Within r2SCAN meta-GGA, Ag at the bcc Mo Σ9 (114)[1-10] symmetric tilt GB (on the most open Mo site of the GB, 1 solute/0.84 nm²) (remark: this method missed its lab check) is found to have an impurity segregation energy with respect to the substitutional position in bulk Mo (negative = attractive) of -1.36 eV. The reaction Hf(NMe2)4 → Hf(NMe2)3* + NMe2* (dissociative adsorption) on adsorbate-free Ru(0001) (surface cell area 1.01 nm²) was studied in r²SCAN+rVV10 (remark: crowded by its periodic images), where its Bader charge of the reacting Ru atom at the transition state equals -0.05 e, its Bader charge of the reacting Hf atom at the transition state equals 2.21 e and its Bader charge of the reacting N atom at the transition state equals -1.14 e. an H atom in an interstitial position near the boundary between monoclinic HfO2(001) and amorphous SiO2 (3.4 Å inside a-SiO2 from interface 2, coordinated by 1 O (q = +1) or 1 Si (q = -1)) was studied in TASK (remark: one site in one model; shallow levels aren't counted; its depth differs with its charge), where its equilibrium defect charge state for EF at the monoclinic HfO2 VBM equals 1 e and its defect charge state favoured when the Fermi level sits at the conduction-band minimum of m-HfO2 equals -1 e. Within CCSD(T)//ωB97X-D3(BJ), the gas-phase reaction MoCl5 + Si(NH2)3 → MoCl4 + SiCl(NH2)3 (second reactant: a molecular model of a K centre, which is a threefold Si with an unpaired electron; surface modeled: silicon nitride) (remark: not checked against measurements; the pair has a much lower bound form, so the molecule may stay on the site instead) is found to have a ΔH_rxn at 298 K of -324.5 kJ mol⁻¹. a single Ru adatom on Si(100)-(2×1):F (1 F per Si dimer atom) (incl. any reaction with the surface) was studied in HSE06+D3(BJ)//r²SCAN+rVV10 (remark: the same calculation in r2SCAN+rVV10 missed its lab check; an atom lies within the surface; it reacts with the surface, and a lower structure may well be missing), where its energy released on adsorbing a free atom from vacuum (positive if exothermic) equals 4.37 eV. Within r²SCAN+rVV10, an adatom of O on free-standing monolayer ZrNCl (β) is found to have a charge state with the lowest formation energy at midgap EF of 0.00 e. Ca-Zr co-doped wurtzite AlN with 12.5% Ca and 12.5% Zr on the cation sites (σ = 0, Al36Ca6Zr6N48 SQS (one configuration), lowest path found for P reversal of 48 f.u., no constraint on the path) was studied in HSE06 on r²SCAN+rVV10 geometries (remark: not checked against measurements), where its energy barrier for polarization reversal equals 50.4 meV per formula unit. the gas-phase dissociative ionization e⁻ + AlMe(PH3) → Al(PH3) + CH3⁺ + 2 e⁻ was studied in ωB97M-V//ωB97X-D3(BJ) (remark: not checked against measurements), where its thermochemical threshold at 0 K equals 12.71 eV. Within PBEsol ΔSCF on r²SCAN geometries, W on Hf's site next to a vacancy of Zr in HfZrO4 [Pc] (polar orthorhombic phase, Hf and Zr in alternate (001) planes, charge -2, atom: W with 7 O at 1.78 to 2.58 Å, part of the defect) (remark: such values missed their lab check, which had only other elements) is found to have a W 4f core-level binding energy shift relative to substitutional W on the Hf site in charge state +2 of -0.77 eV. Hf0.5Zr0.5O2 in the orthorhombic Pbcn structure (coherent with the (001) plane of the polar phase at -1% biaxial strain, in its own most stable orientation, one SQS supercell (Hf16Zr16O64)) was studied in GGA-PBEsol (remark: not checked against measurements), where its ΔE relative to the polar Pca2_1 film equals 76.9 meV per formula unit. the gas-phase reaction Cu(nacnac)(PH3) → Cu(nacnac) + PH3 (nacnac: N,N'-dimethyl-2,4-pentanediiminato) was studied in r²SCAN-D4//PBE0-D3(BJ) (remark: this method missed its lab check), where its reaction enthalpy for bond cleavage at 298 K equals 129.1 kJ mol⁻¹. Within ωB97M-V//ωB97X-D3(BJ), gaseous MoCp(CO)2(NO) (name: dicarbonyl(cyclopentadienyl)(nitrosyl)molybdenum) is found to have a N 2p component of the MO hosting the attached electron after geometry relaxation of the anion of 38 %, an O 2p component of the MO hosting the attached electron after geometry relaxation of the anion of 29 %, a Mo 4d component of the MO hosting the attached electron after geometry relaxation of the anion of 15 %, a C 2p component of the MO hosting the attached electron after geometry relaxation of the anion of 14 % and a r_rms of the extra electron's orbital in the relaxed anion of 2.0 Å. Mg_W in the outermost atomic layer of W(100) was studied in RPBE on rescaled rev-vdW-DF2 geometries (remark: the same calculation in rev-vdW-DF2 missed its lab check on pure metals), where its E_sub (Mg replacing W, solid Mg and W as references) equals -1.37 eV and its energy of segregation from the corresponding site 4.6 Å deep to this site (negative if favorable) equals -3.03 eV. Within r²SCAN-D4//ωB97X-D3(BJ), the gas-phase dissociative ionization e⁻ + AlH(OSiMe3) → AlH + OSiMe3⁺ (rearranged) + 2 e⁻ (remark: not checked against measurements) is found to have a thermochemical threshold at 0 K of 10.57 eV. Within scalar-relativistic PBE0, the isolated neutral Na–Si diatomic system (lowest potential curve found, separated-atom asymptote set to zero) (remark: not checked against measurements) is found to have a pair potential V(r) at r = 1.4 Å of 9.675 eV, a pair potential V(r) at r = 1.5 Å of 7.020 eV, a pair potential V(r) at r = 1.6 Å of 4.948 eV, a pair potential V(r) at r = 1.8 Å of 2.000 eV, a pair potential V(r) at r = 2 Å of 0.217 eV and a pair potential V(r) at r = 2.2 Å of -0.768 eV. Within RPBE on r²SCAN+rVV10 geometries, Zr adatom on free-standing DV-graphene with 4 rim C atoms exchanged for N (remark: not checked against measurements; leaving the opening costs more) is found to have an energy barrier for passing through the monolayer from the landing site of 1.44 eV.